* ZrNb2Ti3Ge2Si (Amm2, no. 38), (010)-plane biaxial strain: -2.4%: DFT-r2SCAN lattice constant a 3.571 Å, lattice constant b 12.19 Å, lattice constant c 6.713 Å, density 6.751 g/cm³, mean distance to the nearest neighbour 2.594 Å, shortest distance from Ge to its first shell of neighbours 2.621 Å